According to r2SCAN+rVV10, a CuInP2S6-type monolayer of CuGaP2S6 at the transition state of uniform polarization reversal (the polar form is taken with its dipole pointing up, doped by two symmetric gates, carriers at 300 K, atoms held fixed) (remark: not checked against measurements) has an electronic free energy relative to its polar form with 10×10¹³ holes per cm² of 29.11 meV per 10-atom cell, an electronic free energy relative to its polar form with 3×10¹³ holes per cm² of 153.54 meV per 10-atom cell, an electronic free energy relative to its polar form with 1×10¹³ holes per cm² of 195.46 meV per 10-atom cell, an electronic free energy relative to its polar form with no carriers of 217.41 meV per 10-atom cell, an electronic free energy relative to its polar form with 1×10¹³ electrons per cm² of 215.15 meV per 10-atom cell and an electronic free energy relative to its polar form with 3×10¹³ electrons per cm² of 208.92 meV per 10-atom cell.